1. Ta5Nb2Co6 (No. 166), (10-11) face, thickness t = 4.2 Å: HSE net spin moment 0.42 μB per atom
2. AuCoO2 (P63/mmc), Zn substituting for Co, 1 in 8: r²SCAN a 2.908 Å, length of lattice vector c 12.10 Å, avg. dopant–NN distance (6 neighbors) 2.022 Å, relative change in mean atomic volume 1.106 %
3. SrCuZn2Ga (No. 44), (100) face, thickness t = 8.5 Å: HSE DOS within ~0.2 eV of E_F 0.452 states/eV per atom
4. hexagonal LaBr3 (P63/m), (0001) surface, 15.6 Å film: sX-LDA ionization potential (IP) 7.35 eV
5. MoCoGe (No. 62): GGA-PBEsol θ_D from elastic constants 430.9 K
6. tetragonal zircon BVO (No. 141): DD-r2SCANH calculated widest DOS gap near the Fermi level E_F 4.360 eV, calculated highest occupied to lowest unoccupied eigenvalue gap 4.360 eV
7. SrAgSbSe3 (No. 11): HSE V/N 26.9 Å³ per atom
8. TaRuCo (No. 194), (10-10) face, thickness t = 3.6 Å: GGA-PBEsol workfunction 4.24 eV
9. InGa2Al3P6 (C2), (100) surface, 5.9 Å film: HSE average distance from each atom to its closest neighbor 2.355 Å, separation of the film's two opposite outermost atomic planes 4.536 Å, smallest interatomic separation 2.327 Å
10. Ag2SiTe3 (No. 14): WC (remark: doubtful: it includes the strain energy of another functional's geometry) formation energy -0.02 eV per atom
11. Pd5Pt3Te12 (No. 6): r²SCAN (remark: doubtful: it includes the strain energy of another functional's geometry) formation energy -0.35 eV per atom
12. Zr5Ge3O (No. 193), neutral vacancy on the zirconium sublattice (VZr) (17-fold site), calculated in a cell of 36 atoms: GGA-PBEsol DOS within ~0.4 eV of E_F 0.431 states/eV per atom
13. Ti4AgC3 (No. 194): MGGAC DOS within ~0.4 eV of E_F 0.422 states/eV per atom
14. ZrTi3CrC5 (No. 160), neutral vacancy on the carbon sublattice (VC) (site 5 of 5), calculated in a cell of 40 atoms: GGA-PBEsol DOS within ~0.4 eV of E_F 0.326 states/eV per atom, DOS spin polarization near E_F 14.95 %, total magnetization of the cell 1.605 Bohr magnetons, largest local spin magnetic moment μ_spin 1.216 Bohr magnetons
15. Hf2TaSe6 (R-3), sheet, 1 layer: PET-OMAD-S (machine-learned potential) (remark: doubtful: it includes the strain energy of another functional's geometry) formation energy -1.10 eV per atom
16. Hf4NO (No. 14), (110) face, thickness t = 9.3 Å: HISS workfunction 3.14 eV